First-principles data

[mTASK] LiNi2IO6 [R3], neutral I-on-Li antisite, 40-atom cell (remark: doubtful): net spin magnetization integrated over the cell = 2 μB
[HSE06] Ruddlesden-Popper Ba2SnO4 [I4/mmm], (100) surface, 10.4 Å film: surface energy σ = 0.9 J m-2
[r2SCAN+D3(BJ)] SnWS3Se [No. 12]: electronic density of states near the Fermi level (within about 0.4 eV) = 0.326 states/eV per atom
[r²SCAN] Sc6ZnTe2(10-10) surface [No. 189], 20.0 Å thick film: mean nearest-neighbor separation = 2.871 Å, z_max − z_min of the slab's atomic positions = 18.10 Å, shortest interatomic contact = 2.710 Å
[OFR2] Ge6S3SeTe2 [No. 1], Sb incorporated on the Te sublattice (SbTe) (site 1 of 2), sublattice concentration 1/4 (remark: doubtful: it includes the strain energy of another functional's geometry): substitution energy = 0.6 eV
[MS0] CaZn3Ga [No. 107], Pb incorporated on the Ga sublattice (PbGa), sublattice concentration 1/5: electronic density of states near the Fermi level (within about 0.4 eV) = 0.371 states/eV per atom
[BEEF-vdW] RuCo4Ni2(100) surface [No. 107], 5.0 Å thick film (remark: doubtful: the cells may differ in a second way, such as a distortion that only some of them made, so their differences needn't come from the stated change): work function φ = 4.9 eV
[PET-MAD-S 1.6 (machine-learned potential)] YInZnS3 [Cmcm], Cd substituting for Zn, 1 in 6: substitution energy = 0.6 eV
[LDA] dinickel germanide [No. 194]: electronic density of states near the Fermi level (within about 0.4 eV) = 0.539 states/eV per atom
[SG4] In4AlN2As3 [No. 1]: electronic density of states near the Fermi level (within about 0.4 eV) = 0.126 states/eV per atom
[WC] ScTaCr4 [No. 216]: electronic density of states near the Fermi level (within about 0.4 eV) = 0.670 states/eV per atom
[r²SCAN] thiodithiazyl dichloride, 2D sheet (remark: doubtful): ionization energy = 6.4 eV
[r²SCAN] CrRu3(0001) surface [No. 194], 6.3 Å thick film (remark: doubtful): surface energy σ = 2.3 J m-2
[r²SCAN] rhombohedral barium bismuthate, Cu incorporated on the Bi sublattice (CuBi) (site 2 of 2), sublattice concentration 1/6 (remark: doubtful: the moment doesn't fit the electron count, so bands are partly filled on this k-mesh): net spin magnetization integrated over the cell = 0.771 μB, maximum local spin moment = 0.606 μB
[HSE06] Ti4AlN3 [No. 194], Cr incorporated on the Al sublattice (CrAl), 12.5% Cr doping (remark: doubtful): net spin magnetization integrated over the cell = 3 μB
[GGA-PBEsol] Pt3GeBi5(10-10) surface [No. 157], 17.1 Å thick film: surface energy σ = 0.7 J m-2
[HSE06] TiNb2Mo3(110) surface [No. 123], 6.7 Å thick film (remark: doubtful: it includes the strain energy of another functional's geometry): surface energy σ = 2.7 J m-2
[GGA-PBEsol] HfZrCS(11-20) surface [No. 160], 8.4 Å thick film: electronic density of states near the Fermi level (within about 0.2 eV) = 0.461 states/eV per atom
[SOGGA] La2BiS(11-20) surface [No. 166], 10.9 Å thick film: work function φ = 3.1 eV
[HSE06] MgRhNiIn [No. 216] (remark: doubtful: it includes the strain energy of another functional's geometry): E_form = -0.5 eV per atom
[HSE06] ZrNb3Al2C2(11-20) surface [No. 156], 4.7 Å thick film: theoretical band-gap energy = 0.0 eV
[v2-sregTM] CoAuIn [P3m1], (11-20) surface, 8.9 Å film: work function φ = 4.5 eV
[LDA] TiV2Se6 [No. 12], 2D sheet, 1L (remark: doubtful: it includes the strain energy of another functional's geometry): E_form = -0.8 eV per atom
[r2SCAN+D3(BJ)] CuBi4Te7 [No. 164], Ge incorporated on the Bi sublattice (GeBi) (site 2 of 2), sublattice concentration 1/12: substitution energy = 0.8 eV